{"formula": "aqueous cleavage of the Si-O bond of Si(OSiH3)2(OH)-OSiH3 (a cluster model of SiO2) by water (helped by NH4⁺)", "case": "1 M etchant, 3 more waters treated explicitly, associative channel, distinct from the lowest-lying path found", "xc": "PBE0-D3(BJ)/SMD//B3LYP-D4", "remark": "this method missed its lab check", "ΔG‡ at 25 °C (maximum rise in G from the reactants or any prior minimum) [kJ/mol]": 91.1}
{"formula": "reaction in which HO₂⁻ in water oxidizes the silicon–silicon bond of the Si model cluster SiH₂(OH)-Si(OH)₃", "case": "explicit solvation by 3 extra waters, 1 molar etchant, oxidation in more than one elementary step", "xc": "LC-ωPBE-D3(BJ)/SMD//B3LYP-D4", "remark": "this method missed its lab check", "ΔG‡ at 25 °C (maximum rise in G from the reactants or any prior minimum) [kJ/mol]": 53.9, "log10 of the Eyring rate constant per bond (s⁻¹) at 25 °C and 1 M etchant": 3.3}
{"formula": "breaking of the Si-N bond by F⁻(aq) in silicon nitride modeled as the cluster SiF₃-NHSiH₃", "case": "1 M etchant, 3 more waters treated explicitly, associative channel, distinct from the lowest-lying path found", "xc": "ωB97M-V/SMD//B3LYP-D4", "remark": "this method missed its lab check; ωB97M-V's Si-N barriers are far below those from measured etch rates", "ΔG‡ at 25 °C (maximum rise in G from the reactants or any prior minimum) [kJ/mol]": 57.1}
{"formula": "aqueous oxidation of the Si-H bond of Si(SiH3)3-H (a cluster model of silicon) by H2O2 with F⁻", "case": "3 further explicit waters, etchant at 1 mol/L, its parts already together, a second alternative to the lowest path found, one-step oxidation", "xc": "r2SCAN-D4/SMD//B3LYP-D4", "remark": "this method missed its lab check", "ΔG‡ at 25 °C (maximum rise in G from the reactants or any prior minimum) [kJ/mol]": 88.3}
{"formula": "aqueous cleavage of the Si-O bond of Si(CH3)-O at a corner of the cage Si4O6, whose other corners bear H (a cluster model of a low-k organosilicate) by F⁻", "case": "1 M etchant, 3 more waters treated explicitly, associative channel", "xc": "r2SCAN-D4/SMD//B3LYP-D4", "remark": "this method missed its lab check", "ΔG‡ at 25 °C (maximum rise in G from the reactants or any prior minimum) [kJ/mol]": 40.9, "log10 of the Eyring rate constant per bond (s⁻¹) at 25 °C and 1 M etchant": 5.6}
{"formula": "In-As scission by HOAc (aqueous, InAs modeled as the cluster In(OH)₂(H₂O)-AsH₂)", "case": "+3 explicit H₂O, c(etchant) = 1 mol/L, metal first coordinates the entering group, alternative to the most favorable path found", "xc": "PBE0-D3(BJ)/SMD//B3LYP-D4", "remark": "this method missed its lab check; the vibrations don't confirm a saddle; the metal has fewer neighbors than in many solids, so may react far more easily than its film; the metal may hold too few waters; ωB97M-V's barriers on metals are below measured ones", "ΔG‡ at 25 °C (maximum rise in G from the reactants or any prior minimum) [kJ/mol]": 91.9}
{"formula": "aqueous-phase Br₂ oxidation of the Si(SiH₃)₂(OH)-SiH₃ cluster model of Si at its Si-Si bond", "case": "one-step oxidation, [etchant] = 1 M, 3 extra explicit H2O", "xc": "ωB97M-V/C-PCM//B3LYP-D4", "remark": "this method missed its lab check", "ΔG‡ at 25 °C (maximum rise in G from the reactants or any prior minimum) [kJ/mol]": 79.4, "log10 of the Eyring rate constant per bond (s⁻¹) at 25 °C and 1 M etchant": -1.1}
{"formula": "aqueous reaction of water with the TiO₂ model cluster Ti(OH)₂F-OTi(OH)₃ that breaks the Ti–O bond", "case": "hydrolysis in pure water, 3 additional explicit water molecules", "xc": "ωB97M-V/SMD//B3LYP-D4", "remark": "this method missed its lab check; the metal has fewer neighbors than in many solids, so may react far more easily than its film; the metal may hold too few waters; ωB97M-V's barriers on metals are below measured ones; forms with a further bridge, which can be much lower, were left out", "ΔG‡ at 25 °C (maximum rise in G from the reactants or any prior minimum) [kJ/mol]": 41.9, "log10 of the per-bond transition state theory rate in s⁻¹ at 25 °C in pure H2O": 5.5}
{"formula": "the aqueous cleavage of the Si-C bond of Si(OSiH3)(OH)2-CH3 (a cluster model of a low-k organosilicate) by water", "case": "3 further explicit waters, in pure water, an alternative to the lowest path found, direct path with no adduct", "xc": "LC-ωPBE-D3(BJ)/SMD//B3LYP-D4", "remark": "this method missed its lab check", "ΔG‡ at 25 °C (maximum rise in G from the reactants or any prior minimum) [kJ/mol]": 203.5}
{"formula": "the aqueous cleavage of the Sn-O bond of Sn(OH)3-OSn(OH)3 (a cluster model of SnO2) by F⁻", "case": "3 further explicit waters, etchant at 1 mol/L, a path on which the metal first binds the new group", "xc": "ωB97M-V/SMD//B3LYP-D4", "remark": "this method missed its lab check; another path, with a much lower barrier, may be taken instead; the metal has fewer neighbors than in many solids, so may react far more easily than its film; the metal may hold too few waters; ωB97M-V's barriers on metals are below measured ones; forms with a further bridge, which can be much lower, were left out", "ΔG‡ at 25 °C (maximum rise in G from the reactants or any prior minimum) [kJ/mol]": 35.8, "log10 of the Eyring rate constant per bond (s⁻¹) at 25 °C and 1 M etchant": 6.5}
{"formula": "Hf–N bond scission by HF(aq) in the Hf(OH)₃-NH₂ cluster model of an oxidized Hf nitride surface", "case": "3 additional explicit waters, etchant concentration 1 mol/L, via initial coordination of the entering group to the metal", "xc": "ωB97M-V/SMD//B3LYP-D4", "remark": "this method missed its lab check; the metal has fewer neighbors than in many solids, so may react far more easily than its film; the metal may hold too few waters; ωB97M-V's barriers on metals are below measured ones", "ΔG‡ at 25 °C (maximum rise in G from the reactants or any prior minimum) [kJ/mol]": 58.7, "log10 of the Eyring rate constant per bond (s⁻¹) at 25 °C and 1 M etchant": 2.5}
{"formula": "Si etch reaction in which HO₂⁻(aq) cleaves the Si-Si bond of the model cluster SiH₂(SiH₃)-SiH₃ and retains its own O-O bond", "case": "1 M etchant, 3 more waters treated explicitly, associative channel", "xc": "r2SCAN-D4/SMD//B3LYP-D4", "remark": "this method missed its lab check; rough, as its top isn't a saddle", "ΔG‡ at 25 °C (maximum rise in G from the reactants or any prior minimum) [kJ/mol]": 71.9, "log10 of the Eyring rate constant per bond (s⁻¹) at 25 °C and 1 M etchant": 0.2}
{"formula": "reaction in which HO₂⁻ in water oxidizes the silicon–silicon bond of the Si model cluster SiH(SiH₃)F-SiH₃", "case": "3 additional explicit waters, etchant concentration 1 mol L⁻¹, via a stepwise oxidation mechanism, not the lowest route located", "xc": "DLPNO-CCSD(T)/CBS//B3LYP-D4 plus ωB97M-V/SMD solvation", "remark": "this method missed its lab check; rough, as a constrained structure stands in for a saddle", "ΔG‡ at 25 °C (maximum rise in G from the reactants or any prior minimum) [kJ/mol]": 40.9}
{"formula": "aqueous Si-Si cleavage reaction between NH₃ and the Si(OH)₃-SiH₃ cluster model of silicon", "case": "1 M etchant, 3 more waters treated explicitly, associative channel", "xc": "ωB97M-V/SMD//B3LYP-D4", "remark": "this method missed its lab check", "ΔG‡ at 25 °C (maximum rise in G from the reactants or any prior minimum) [kJ/mol]": 95.0, "log10 of the Eyring rate constant per bond (s⁻¹) at 25 °C and 1 M etchant": -3.8, "log_10 of the per-bond second-order Eyring rate constant (M⁻¹ s⁻¹) at 25 °C in the dilute limit": -3.8}
{"formula": "the aqueous oxidation of the Ge-Ge bond of GeH2F-GeH3 (a cluster model of germanium) by H2O2", "case": "3 further explicit waters, etchant at 1 mol/L, an alternative to the lowest path found, one-step oxidation", "xc": "LC-ωPBE-D3(BJ)/SMD//B3LYP-D4", "remark": "this method missed its lab check; ωB97M-V's barriers for Ge and SiGe are far above those from measured etch rates", "ΔG‡ at 25 °C (maximum rise in G from the reactants or any prior minimum) [kJ/mol]": 158.2}
{"formula": "Hf–N bond cleavage in Hf(OH)₃-NH₂ (a cluster model of an oxidized hafnium nitride surface) by OH⁻ in aqueous solution", "case": "1 M etchant, +3 explicit H2O, hydrolytic cleavage", "xc": "PBE0-D3(BJ)/SMD//B3LYP-D4", "remark": "this method missed its lab check; the metal has fewer neighbors than in many solids, so may react far more easily than its film; the metal may hold too few waters; ωB97M-V's barriers on metals are below measured ones", "ΔG‡ at 25 °C (maximum rise in G from the reactants or any prior minimum) [kJ/mol]": 44.0, "log10 of the Eyring rate constant per bond (s⁻¹) at 25 °C and 1 M etchant": 5.1}
{"formula": "aqueous-phase Si–Cl cleavage through NH₃ attack on a Si(SiH₃)₃–Cl cluster representing silicon after halogen etching", "case": "1 M etchant, 3 more waters treated explicitly, associative channel", "xc": "r2SCAN-D4/SMD//B3LYP-D4", "remark": "this method missed its lab check; rough, as its top isn't a saddle", "ΔG‡ at 25 °C (maximum rise in G from the reactants or any prior minimum) [kJ/mol]": 51.0, "log10 of the Eyring rate constant per bond (s⁻¹) at 25 °C and 1 M etchant": 3.9}
{"formula": "aqueous cleavage of the Ge-N bond of Ge(OH)3-NHGeH3 (a cluster model of germanium oxynitride) by acid hydrolysis with H3O⁺", "case": "1 M etchant, 3 more waters treated explicitly, associative channel", "xc": "LC-ωPBE-D3(BJ)/SMD//B3LYP-D4", "remark": "this method missed its lab check", "ΔG‡ at 25 °C (maximum rise in G from the reactants or any prior minimum) [kJ/mol]": 44.3, "log10 of the Eyring rate constant per bond (s⁻¹) at 25 °C and 1 M etchant": 5.0}
{"formula": "wet-chemical oxidation of the Ge–Ge bond in the germanium model GeF₃-GeH₃ with aqueous H₂O₂ as the oxidant", "case": "explicit solvation by 3 extra waters, 1 molar etchant, oxidation in more than one elementary step", "xc": "PBE0-D3(BJ)/SMD//B3LYP-D4", "remark": "this method missed its lab check; B3LYP-D4 and ωB97M-V disagree, so the saddle may be misplaced; ωB97M-V's barriers for Ge and SiGe are far above those from measured etch rates", "ΔG‡ at 25 °C (maximum rise in G from the reactants or any prior minimum) [kJ/mol]": 82.8, "log10 of the Eyring rate constant per bond (s⁻¹) at 25 °C and 1 M etchant": -1.7}
{"formula": "the aqueous cleavage of the Si-N bond of SiH2(NH2)-NHSiH3 (a cluster model of hydrogen-rich nitride or polysilazane) by HF with H3O⁺", "case": "3 further explicit waters, etchant at 1 mol/L, its parts already together, associative path", "xc": "PBE0-D3(BJ)/SMD//B3LYP-D4", "remark": "this method missed its lab check; probably overstates the barrier, as another protonated group would leave first; ωB97M-V's Si-N barriers are far below those from measured etch rates", "ΔG‡ at 25 °C (maximum rise in G from the reactants or any prior minimum) [kJ/mol]": 26.0, "log10 of the Eyring rate constant per bond (s⁻¹) at 25 °C and 1 M preassociated etchant": 8.2}
{"formula": "H₃PO₄-induced Si–O scission of Si(NHSiH₃)₂(OH)-OSiH₃ (SiON cluster model) in water", "case": "1 M etchant, 3 more waters treated explicitly, associative channel", "xc": "ωB97M-V/SMD//B3LYP-D4", "remark": "this method missed its lab check", "ΔG‡ at 25 °C (maximum rise in G from the reactants or any prior minimum) [kJ/mol]": 59.5, "log10 of the Eyring rate constant per bond (s⁻¹) at 25 °C and 1 M etchant": 2.4, "log_10 of the per-bond second-order Eyring rate constant (M⁻¹ s⁻¹) at 25 °C in the dilute limit": 2.4}
{"formula": "aqueous cleavage of the Hf-O bond of Hf(OH)3-OY(OH)2(H2O) (a cluster model of doped or mixed HfO2) by HF", "case": "3 additional explicit waters, etchant concentration 1 mol/L, via initial coordination of the entering group to the metal", "xc": "ωB97M-V/SMD//B3LYP-D4", "remark": "this method missed its lab check; the metal has fewer neighbors than in many solids, so may react far more easily than its film; the metal may hold too few waters; ωB97M-V's barriers on metals are below measured ones; forms with a further bridge, which can be much lower, were left out", "ΔG‡ at 25 °C (maximum rise in G from the reactants or any prior minimum) [kJ/mol]": 62.5, "log10 of the Eyring rate constant per bond (s⁻¹) at 25 °C and 1 M etchant": 1.8}
{"formula": "Ga–As bond cleavage in Ga(OH)₂(H₂O)-AsH₂ (a cluster model of GaAs) by HF₂⁻ in aqueous solution", "case": "3 additional explicit waters, etchant concentration 1 mol/L, via initial coordination of the entering group to the metal", "xc": "r2SCAN-D4/SMD//B3LYP-D4", "remark": "this method missed its lab check; the metal has fewer neighbors than in many solids, so may react far more easily than its film; the metal may hold too few waters; ωB97M-V's barriers on metals are below measured ones", "free energy of activation ΔG_act (25 °C, max. rise from reactants or any prior minimum, even off-path) [kJ/mol]": 80.0, "log10 of the Eyring rate constant per bond (s⁻¹) at 25 °C and 1 M etchant": -1.2}
{"formula": "breaking of the germanium–germanium bond in Ge(GeH₃)(OH)₂-GeH₃ (a molecular model of germanium) by H₃PO₄-assisted reaction with liquid water", "case": "3 additional explicit waters, etchant concentration 1 mol/L, direct mechanism with no adduct formation, alternative to the lowest-energy path located", "xc": "PBE0-D3(BJ)/SMD//B3LYP-D4", "remark": "this method missed its lab check; ωB97M-V's barriers for Ge and SiGe are far above those from measured etch rates", "ΔG‡ at 25 °C (maximum rise in G from the reactants or any prior minimum) [kJ/mol]": 135.0}
{"formula": "aqueous oxidation of the Si-Si bond of Si(SiH3)(CH3)(OH)-SiH3 (a cluster model of silicon with carbon) by HO2⁻", "case": "explicit solvation by 3 extra waters, 1 molar etchant, oxidation in more than one elementary step", "xc": "ωB97M-V/C-PCM//B3LYP-D4", "remark": "this method missed its lab check", "ΔG‡ at 25 °C (maximum rise in G from the reactants or any prior minimum) [kJ/mol]": 37.7, "log10 of the Eyring rate constant per bond (s⁻¹) at 25 °C and 1 M etchant": 6.2}
{"formula": "breaking of the Si–N linkage by the HF₂⁻ ion in water for hydrogen-rich nitride or polysilazane modeled as the SiH₃-NHSiH₃ cluster", "case": "1 M etchant, 3 more waters treated explicitly, associative channel, distinct from the lowest-lying path found", "xc": "LC-ωPBE-D3(BJ)/SMD//B3LYP-D4", "remark": "this method missed its lab check; rough, as a constrained structure stands in for a saddle; ωB97M-V's Si-N barriers are far below those from measured etch rates", "ΔG‡ at 25 °C (maximum rise in G from the reactants or any prior minimum) [kJ/mol]": 56.9}
{"formula": "H₃PO₄-assisted hydrolysis of the Si–N bond in the SiCN cluster model Si(NH₂)₃-N(CH₃)SiH₃ in aqueous solution", "case": "1 M etchant, 3 more waters treated explicitly, associative channel", "xc": "PBE0-D3(BJ)/SMD//B3LYP-D4", "remark": "this method missed its lab check; probably overstates the barrier, as another protonated group would leave first; rough, as its top isn't a saddle; B3LYP-D4 and ωB97M-V disagree, so the saddle may be misplaced; ωB97M-V's Si-N barriers are far below those from measured etch rates", "ΔG‡ at 25 °C (maximum rise in G from the reactants or any prior minimum) [kJ/mol]": 72.1, "log10 of the Eyring rate constant per bond (s⁻¹) at 25 °C and 1 M etchant": 0.2}
{"formula": "the aqueous cleavage of the Si-O bond of Si(OH)2F-OSiH3 (a cluster model of SiO2) by acetic acid", "case": "3 further explicit waters, etchant at 1 mol/L, associative path", "xc": "ωB97M-V/SMD//B3LYP-D4", "remark": "this method missed its lab check", "ΔG‡ at 25 °C (maximum rise in G from the reactants or any prior minimum) [kJ/mol]": 76.7, "log10 of the Eyring rate constant per bond (s⁻¹) at 25 °C and 1 M etchant": -0.6, "log_10 of the per-bond second-order Eyring rate constant (M⁻¹ s⁻¹) at 25 °C in the dilute limit": -0.6}
{"formula": "Si–N bond-breaking reaction between OH⁻ and a cluster mimicking silicon nitride (SiF₃-NHSi(OH)₃) under aqueous conditions", "case": "1 M etchant, 3 more waters treated explicitly, associative channel, distinct from the lowest-lying path found", "xc": "r2SCAN-D4/SMD//B3LYP-D4", "remark": "this method missed its lab check; ωB97M-V's Si-N barriers are far below those from measured etch rates", "ΔG‡ at 25 °C (maximum rise in G from the reactants or any prior minimum) [kJ/mol]": 51.1}
{"formula": "aqueous cleavage of the Si-O bond of Si(OH)2-O in the ring Si(OH)2O(SiH2O)3 (a cluster model of SiO2) by water (helped by H3PO4)", "case": "1 M etchant, 3 more waters treated explicitly, associative channel", "xc": "ωB97M-V/SMD//B3LYP-D4", "remark": "this method missed its lab check", "ΔG‡ at 25 °C (maximum rise in G from the reactants or any prior minimum) [kJ/mol]": 93.9, "log10 of the Eyring rate constant per bond (s⁻¹) at 25 °C and 1 M etchant": -3.7, "log_10 of the per-bond second-order Eyring rate constant (M⁻¹ s⁻¹) at 25 °C in the dilute limit": -3.7}
{"formula": "HF attack on cluster-modeled low-k organosilicate (Si(OH)F₂-CH₃) in water with Si-C bond rupture", "case": "1 M etchant, 3 more waters treated explicitly, associative channel", "xc": "DLPNO-CCSD(T)/CBS//B3LYP-D4 plus ωB97M-V/SMD solvation", "remark": "this method missed its lab check", "ΔG‡ at 25 °C (maximum rise in G from the reactants or any prior minimum) [kJ/mol]": 156.2, "log10 of the Eyring rate constant per bond (s⁻¹) at 25 °C and 1 M etchant": -14.6}
{"formula": "combined attack of HF and H₃O⁺ on a NbO(OH)₂-ONbO(OH)₂ cluster representing Nb₂O₅ with Nb–O bond rupture in aqueous medium", "case": "3 additional H2O treated explicitly, pre-associated etchant at 1 mol dm⁻³, initial addition of the new group to the metal as an alternative to the lowest route found", "xc": "PBE0-D3(BJ)/SMD//B3LYP-D4", "remark": "this method missed its lab check; the metal has fewer neighbors than in many solids, so may react far more easily than its film; the metal may hold too few waters; ωB97M-V's barriers on metals are below measured ones; forms with a further bridge, which can be much lower, were left out", "ΔG‡ at 25 °C (maximum rise in G from the reactants or any prior minimum) [kJ/mol]": 40.5}